Simulation summary

Within RPBE, the (103) surface of RhPd2 in I4/mmm is found to have a work function of 4.9 eV.

Within r²SCAN, the (311) surface of MoRu2 intermetallic in Cmcm is found to have a work function of 4.7 eV.

Within r²SCAN, the (112) surface of BaAgIn4 in Cmcm is found to have a work function of 3.6 eV.

Within optB86b-vdW, the (11-20) surface of PdAu2Te6 (palladium gold telluride) in P-31m is found to have a work function of 4.8 eV.

Within r²SCAN, the (10-11) surface of ZrMoN2 (zirconium molybdenum nitride) in P6_3/mmc is found to have a work function of 3.0 eV.

The (101) surface of Y2AgS (yttrium silver sulfide) in Cmcm was studied in r²SCAN, where its work function equals 3.1 eV.

Within r²SCAN, the (110) surface of Zr2Ni3 in Cmcm (no spin) is found to have a work function of 3.5 eV.

The (211) surface of Ba3Bi4O12 (barium bismuth oxide) in Im-3m was studied in r²SCAN+rVV10, where its work function equals 4.6 eV.

The (001) surface of ScCo3Zn9 in C2/m was studied in r²SCAN, where its work function equals 4.2 eV.

The (211) surface of ZrZn intermetallic in Pm-3m was studied in LDA, where its work function equals 4.0 eV.

Within r²SCAN, the (210) surface of Y2MgNi2 intermetallic in P4/mbm (NSP calculation) is found to have a work function of 3.1 eV.

hexagonal close-packed Zn (10-10) was studied in r²SCAN, where its work function equals 4.2 eV. In the lab, Zn (P63/mmc) shows a work function of 4.33 eV (relatively uncertain value, photoemission).

The (114) surface of α-MgPd3 in I4/mmm was studied in r²SCAN, where its work function equals 4.6 eV.

Within r²SCAN, the (100) surface of Pd5S8 (palladium sulfide) in F-43m is found to have a work function of 5.5 eV.

The (110) surface of LaIr2Al9 in I41/amd was studied in r²SCAN, where its work function equals 3.9 eV.

The (10-12) surface of YPt2Sn intermetallic in P6_3/mmc was studied in r²SCAN+rVV10, where its work function equals 3.9 eV.

Within r²SCAN, the (100) surface of CuRhTe4 (copper rhodium telluride) in P2/m is found to have a work function of 5.2 eV.

Within PBEsol, the (121) surface of Sc5Si4 (scandium silicide) in Pnma is found to have a work function of 2.8 eV.

Ta3AsTe3 (11-20) in P6_3/m was studied in PBEsol, where its work function equals 4.6 eV.

The (112) surface of LaNiAg intermetallic in Pnma (NSP calculation) was studied in r²SCAN, where its work function equals 3.2 eV.

The (110) surface of ScZr3Sb2 (scandium zirconium antimonide) in P4mm was studied in r²SCAN, where its work function equals 3.5 eV.

Within r²SCAN, the (10-10) surface of Zr5Sn3N in P63/mcm is found to have a work function of 4.2 eV.

Within rev-vdW-DF2, ZrTe2S (100) in P2_1/m is found to have a work function of 4.7 eV.

Within r²SCAN, the (10-11) surface of ThAl3 in P63/mmc is found to have a work function of 4.0 eV.

The (011) surface of IrGe (iridium germanide) in Pnma was studied in r²SCAN, where its work function equals 4.7 eV.

The (120) surface of Tl2PbSb in Pbcm was studied in r²SCAN+rVV10, where its work function equals 3.9 eV.

Within r²SCAN, the (10-10) surface of MgCu2 intermetallic in P6_3/mmc is found to have a work function of 3.8 eV.

The (102) surface of LiNi2P2 (lithium nickel phosphide) in I4/mmm (NSP calculation) was studied in r²SCAN, where its work function equals 4.2 eV.

Within r²SCAN, the (010) surface of Fe5CoGa2 in Pbam is found to have a work function of 4.3 eV.

Within r²SCAN, the (011) surface of HfMoTc intermetallic in Imma is found to have a work function of 3.2 eV.

The (101) surface of Pd6B (palladium boride) in C2/c was studied in PBEsol, where its work function equals 5.2 eV.

Within PBEsol, the (10-11) surface of Li2Cu3Ga intermetallic in R-3m is found to have a work function of 3.4 eV.